Calculated properties

Mo(C6H6)2 adsorbed on dried amorphous SiO2, with strained, exposed Si and 1.4 free OH per nm², coverage 0.69 per nm², intact by HSE06-D3//r2SCAN+rVV10 (remark: the same calculation in r2SCAN+rVV10 missed its lab check; one small patch, and a learned potential made the glass; the surface is metastable, as it has a lower form) → adsorption energy (negative if bound) -1.01 eV